DFT results

At the DFT-r2SCAN level, La2Ir (P-3m1, trigonal) shows a resistivity at 300 K of 32.0 μΩ cm.

At the PBEsol+SOC level, InPd5As (P4/mmm) (remark: doubtful: it includes the strain energy of another functional's geometry) shows a formation energy of -0.50 eV per atom.

According to PET-MAD-S 1.6 (machine-learned potential), Cs4Na2PAs (P-6m2, hexagonal) has a bulk modulus of 12 GPa.

At the PET-OMAD-S (machine-learned potential) level, SnSi5C2 (Amm2) (remark: without LO-TO splitting) shows a highest zone-center phonon frequency of 723 cm⁻¹.

According to SevenNet-0 (machine-learned potential), KSrTi2O6 (P4/mmm, tetragonal) has a lowest optical phonon at the zone centre (negative if imaginary) of -142.2 cm⁻¹.

At the DFT-PBEsol level, BaSr2Lu4O9 (R3, rhombohedral) shows a mean electronic relative permittivity of 4.208, a long-wavelength refractive index (mean over directions) of 2.051 and a birefringence (extraordinary less ordinary index) of 0.032.

At the PBEsol+SOC level, RbIn2TlSe4 (P-6m2, hexagonal) (remark: doubtful: it includes the strain energy of another functional's geometry) shows a formation energy of -0.64 eV per atom.

According to DFT (LDA), BaPtSi3 (I4mm) has a volume of 19.0 Å³ per atom.